Calculated properties

the aqueous equilibrium [Ti(OH)4(H2O)2] + C5H8O2 ⇌ [Ti(C5H7O2)(OH)3(H2O)] + 2 H2O, ligand, in any protonation state: acetylacetonate; ωB97M-V/SMD//B3LYP-D4 with 12 explicit outer waters plus a DLPNO-CCSD(T) correction found without them (remark: not checked against measurements, and ωB97M-V/SMD's mean absolute error on binding constants is 1.8 log units); log K at 25 °C: 7.6
a-SiO$_2$ (4.1 OH/nm²), reaction O-H* + InMe3 → O-InMe2* + CH4 (first ligand exchange), calculated in a cell of 1.45 square nanometers; HSE06-D3(BJ)//r2SCAN+rVV10 (remark: not checked against measurements; one patch of a glass that a learned potential made); reactant E$_{ad}$ (negative for exothermic adsorption): -0.80 eV; E(separated products) − E(separated reactants): -1.87 eV; energy change on going from infinitely separated reactants to surface-bound products, before any desorb: -1.96 eV; desorption energy of the gas-phase product: 0.09 eV
hydroxylated m-HfO$_2$(001) [7.6 bridging OH nm⁻², 7.6 OH nm⁻² → F], simulation cell with a 1.05 nm² cross-section parallel to the surface; r2SCAN+rVV10; number of broken back bonds per cell: 0.0
Si(100)-(2×1), with one OH and one H on each dimer, and every OH on the same side of the row, surface Si atom (bonded to H and 2 Si, and to C of the adsorbate; 1.4 Å below the adsorbate-free surface's top heavy atom) beside reacted C2H4 (inserted into a surface Si-Si bond), coverage 0.85 per nm²; r2SCAN ΔSCF on r2SCAN+rVV10 geometries (remark: other products may be lower); Si 2p3/2 BE (vs. E$_{vac}$ of the adsorbate-free surface, one-point calibration to experiment): 103.98 eV; Si 2p3/2 relative binding energy (substrate line set to zero): 0.41 eV; initial-state part of BE(Si 2p3/2) − BE(substrate Si 2p3/2): -0.10 eV; final-state contribution to the Si 2p3/2 core-level shift relative to the substrate peak: 0.51 eV
near-interface O vacancy with N incorporated in an amorphous Al$_2$O$_3$/bixbyite In$_2$O$_3$(001) stack, located in bixbyite-type In$_2$O$_3$ at a distance of 7.3 Å from interface 1; HSE06 (remark: one site in one model; not checked against measurements); detachment energy of nitrogen as a free atom, with the charge state staying at +2: 1.61 eV; detachment energy of nitrogen as a free atom, with the charge state staying at +1: 2.55 eV; detachment energy of nitrogen as a free atom, with the charge state staying at 0: 3.82 eV; N binding energy E$_b$ (free-atom reference, positive if bound, E$_F$ at bixbyite In$_2$O$_3$ midgap): 1.61 eV; BE w.r.t. free N atom (positive = bound, E$_F$ at bixbyite In$_2$O$_3$ CB edge): 4.36 eV
surface reaction CH$_2$C(O)O(ads) + O(ads) → CHC(O)O(ads) + OH(ads) on Rh(211); optB88-vdW//rev-vdW-DF2 (remark: not checked against measurements); reaction energy for separately adsorbed reactants and products: 0.02 eV
single gas-phase pair of neutral Mo and Pd atoms, lowest state found, referenced to the free atoms; scalar-relativistic Hartree-Fock (remark: not checked against measurements); interaction energy ΔE$_{int}$ at 2.2 Å: 1.466 eV
gaseous ZnCl2(SMe2), name: dichloro(dimethyl sulfide)zinc; ωB97M-V without VV10//ωB97X-D3(BJ); total dipole moment: 6.14 D
GaF⁺ formation from gas-phase GaFCl (e⁻ + GaFCl → GaF⁺ + Cl + 2e⁻); PBE0-D3(BJ)//ωB97X-D3(BJ) (remark: not checked against measurements); E$_{th}$ (thermochemical, 0 K): 12.43 eV
self-localized holes in the peroxide configuration (q = +2) in an amorphous In-Ga-O network with 2 In to every 1 Ga, on atoms within a few Å of an O site at the top of the valence band, originally bonded to In at 2.14 Å, In at 2.19 Å, In at 2.20 Å, In at 2.27 Å, Fermi level at the conduction band minimum, against the perfect film; HSE06 (remark: a learned potential made the glass; not checked against measurements, and a related check on crystals missed; one site in one model); E$_f$ (q = +2): 2.27 eV
bixbyite In2O3 (space group Ia-3), interstitial O next to interstitial O, charge 0, C1 symmetry, local vibrational mode: the 2nd highest of 2, mainly a stretch of O-O; r2SCAN; fractional contribution to the kinetic energy of the mode from one oxygen atom located 1.49 Å from the defect oxygen: 0.50; proportion of the vibrational mode's kinetic energy carried by the other atom of the defect's O pair: 0.48; displacement angle θ relative to ⟨111⟩ (other O of the two in the defect): 18 degrees
rutile SnO$_2$ (space group No. 136), platinum substituting for tin (Pt$_{Sn}$), charge 0, atom: Sn with 6 O at 2.05 to 2.07 Å, 3.2 Å from the defect; r2SCAN ΔSCF (remark: such values missed their lab check, which had only other elements); Sn 3d binding energy shift with respect to the pristine bulk: -0.09 eV; initial-state contribution to the Sn 3d core-level shift relative to the perfect crystal: -0.05 eV; final-state contribution to the Sn 3d core-level shift relative to the perfect crystal: -0.04 eV
H interstitial defect in amorphous InGaZnO$_4$; HSE06 (relaxed in HSE06) (remark: a learned potential made the glass; the activation energy is too high, to judge by measurements); standard deviation across samples of the long-range diffusion barrier starting from the lowest-energy site, charge +1: 0.16 eV
a free-standing (01-12) film of 7 cation layers cut from α (corundum, R-3c) Al2O3, indexed on a 4.8 × 4.8 × 13.0 Å cell, bare; r2SCAN+rVV10 (remark: not checked against measurements); bond length averaged over cation layer 1 counting inward from the surface with the higher vacuum level E$_{vac}$: 1.785 angstrom; bond length averaged over cation layer 2 counting inward from the surface with the higher vacuum level E$_{vac}$: 1.891 angstrom; bond length averaged over cation layer 3 counting inward from the surface with the higher vacuum level E$_{vac}$: 1.897 angstrom; bond length averaged over cation layer 4 counting inward from the surface with the higher vacuum level E$_{vac}$: 1.900 angstrom; bond length averaged over cation layer 5 counting inward from the surface with the higher vacuum level E$_{vac}$: 1.891 angstrom; bond length averaged over cation layer 6 counting inward from the surface with the higher vacuum level E$_{vac}$: 1.910 angstrom
beta-Si3N4 (space group P63/m), Ti on Si's site next to interstitial H, charge +1, C1 symmetry; PBEsol at r2SCAN's lattice; d(H–N) at the defect: 1.101 angstrom; H···N distance from the defect H atom to the nearest acceptor it points toward: 1.591 angstrom
the reaction CHNH2* → NH2* + CH* on Co(0001); r2SCAN+rVV10//rev-vdW-DF2 (remark: the same calculation in rev-vdW-DF2 missed its lab check); activation energy from the adsorbed reactant: 1.02 eV
t-BaTiO$_3$(001) (space group P4mm) between Ir-terminated IrAl(001) electrodes in short circuit, 16 cation planes thick, ending in TiO2 below and BaO above, CsCl-type IrAl strained to fit the film, abrupt single-domain model; r2SCAN+rVV10 (remark: not checked against measurements); electrode ε$_2$ (lower principal value, matched to film, tensile +): -6.2 %; maximum in-plane principal strain applied to the electrode to match the film (positive for tension): -6.2 %
O vacancy close to the Al$_{0.25}$Ga$_{0.75}$N(0001)/Al$_2$O$_3$ interface, 1.1 Å deep in a-Al$_2$O$_3$ on N-face Al$_{0.25}$Ga$_{0.75}$N (000$\bar{1}$), interface 2; HSE06 (remark: one site in one model; one charge is only metastable; the glass itself may hold the carrier; the defect moves or rebonds away from this site; this method missed its lab check); 0/-1 trap level above the Al$_{0.25}$Ga$_{0.75}$N valence band edge: 3.99 eV; -1/-2 trap level above the Al$_{0.25}$Ga$_{0.75}$N valence band edge: 4.33 eV
In-Ga-O in the amorphous phase (In:Ga at. ratio 3:1), O atom (bonded to 3 In at 2.07 to 2.12 Å), non-defective cell, melt-quench realization 3; r2SCAN with semicore states (remark: such values missed their lab check; a learned potential made the glass); ¹⁷O quadrupole coupling constant (C_Q): 4.06 MHz
tetragonal polymorph of Hf$_{0.5}$Zr$_{0.5}$O$_2$ (P42/nmc) with germanium replacing 9.38% of the host cations, 0 GPa, Zr$_{15}$Hf$_{14}$Ge$_3$O$_{64}$ quasirandom supercell, single configuration; HSE06 (remark: the same calculation in r2SCAN+rVV10 missed its lab check; the tetragonal cell is distorted, and is tetragonal only on average; functionals disagree widely); average clamped static dielectric constant: 35.7; lowest principal low-frequency permittivity at constant strain, electronic plus ionic: 18.0; intermediate principal low-frequency dielectric constant at constant strain, ionic plus electronic: 41.3; highest principal static relative permittivity at constant strain: 47.6
gas-phase reaction Al(C2H5)2I → AlH(C2H5)I + C2H4; r2SCAN+rVV10//PBE0-D3(BJ) (remark: the same calculation in ωB97M-V missed its lab check on main-group barriers; the saddle lies below the separated products); enthalpy of activation at 298 K for a single step: 119.1 kJ/mol
a-AlN, one N2 molecule, site of lowest insertion energy in one supercell, nearest atom of the unperturbed glass 2.11 Å from its center, tightest contact N–Al 1.90 Å; PBE0-D3(BJ) on r2SCAN+rVV10 geometries (remark: not checked against measurements; a learned potential made the glass; for the intact gas, which may also react with the glass; the gas is partly an ion, which semilocal DFT favours); incorporation energy relative to the isolated gas species (negative if bound): 2.70 eV
GaAs(110), with one OH on each top Ga and one H on each top As, etch step *Ga + *OH + HF(g) → *Ga-F + H2O(g) (HF turning OH into H2O), simulation cell with a 1.35 nm² cross-section parallel to the surface; transition-state theory on r2SCAN+rVV10 (remark: not checked against measurements; the products lie above the transition state; the surface is metastable, as it has a lower form); log10 of the rate per vacant site in s⁻¹ for barrier crossing from the gas phase, 1 Torr and 600 °C: 4.7; log10 of the first-order rate constant in s⁻¹ for reaction of the adsorbed reactant at 25 °C: 7.2; log10 of the first-order rate constant in s⁻¹ for reaction of the adsorbed reactant at 250 °C: 9.2; log10 of the first-order rate constant in s⁻¹ for reaction of the adsorbed reactant at 600 °C: 10.3
clean Ru(0001) surface, C atom (in C10H9Ru; bonded to H, 2 C and Ru; one of 7 alike) of reacted RuCp2 (split into C10H9Ru (on Ru) and H (on Ru)), surface coverage 0.99 nm⁻²; PBEsol ΔSCF on r2SCAN+rVV10 geometries (remark: not checked against measurements; other products may be lower); C 1s core-level shift (CLS) referenced to C with one H, 2 C and one Ru as neighbors in the free ruthenocene molecule, with the adsorbate-free substrate's work function added: -0.64 eV
Cu (space group Fm-3m), Si-Si pair (Si on Cu's site), 108-site supercell; r2SCAN (remark: this method missed its lab check on indium's pairs in Cu and Ag; may not be converged with the k-mesh); binding energy (most stable structure identified, positive for attraction and negative for repulsion): 0.007 eV
thermal (plasma-free) ALD of Mo on Mo(110), MoF$_6$ + B$_2$H$_6$ chemistry, doses: 10 Pa for 2 s then 100 Pa for 10 s, with 5 s purges; a mean-field microkinetic model on optB88-vdW//rev-vdW-DF2 (worse than guessing on published processes) (remark: this model missed its lab check; self-limited growth); net growth per cycle (GPC) of Mo at 100 °C: 7.5 atoms/nm²; net growth per cycle (GPC) of Mo at 300 °C: 2.9 atoms/nm²; net growth per cycle (GPC) of Mo at 400 °C: 12 atoms/nm²
the reaction SiH2I* → SiHI* + H* on Ni-terminated δ-Ni2Si(100) (axes b < a < c); harmonic transition-state theory on rev-vdW-DF2 (remark: this method missed its lab check on barriers); 300 °C reverse rate constant per site at unit coverages, log10(k/s⁻¹): 10.7
dissociation of an isolated SnH$_2$(NH$_2$)$_2$ molecule into SnH(NH$_2$)$_2$ and H⁻ upon capture of a free electron; CCSD(T)//ωB97X-D3(BJ) (remark: not checked against measurements); E$_{th}$ (thermochemical, 0 K): 2.36 eV
gas-phase reaction WCl5(CO) → WCl5 + CO; a collision-limit estimate on PBE0-D3(BJ) (remark: not checked against measurements; spin-orbit coupling is treated only roughly; at the collision or kT/h limit); log10 of an upper bound on the high-pressure rate constant in s⁻¹ at 400 °C: 13.1
IrOCl⁻ formation by electron attachment to gas-phase IrO$_2$Cl with loss of a neutral oxygen atom; B2GP-PLYP-D3(BJ)//ωB97X-D3(BJ) (remark: not checked against measurements; a ground state's spin is unsure; spin-contaminated); E$_{th}$ (thermochemical, 0 K): 2.64 eV
gas-phase dissociative ionization e⁻ + InHEt → InH⁺ + C2H5 + 2 e⁻; B2GP-PLYP-D3(BJ)//ωB97X-D3(BJ) (remark: not checked against measurements); E$_{th}$ (thermochemical, 0 K): 8.82 eV
EI fragmentation RhH(CO)$_2$ + e⁻ → [CO]⁺ + RhH(CO) + 2e⁻ (gas phase); CCSD(T)//ωB97X-D3(BJ) (remark: not checked against measurements); E$_{th}$ (thermochemical, 0 K): 15.58 eV